Calculated properties

* CsReF$_{6}$ (cesium rhenium fluoride) (R$\bar{3}$, no. 148): r2SCAN and HSE06 ε$_{∞}$ 2.20, ionic dielectric constant 2.66, refr. index 1.48, birefringence Δn 0.023, electronic zero-frequency reflectivity R(0) 0.038, electronic polarizability 9.77 Å³ per formula unit